DFT results

- CoGaAl2 (Cmcm), (011) surface: DFT (r2SCAN) surface formation energy 1.31 J/m²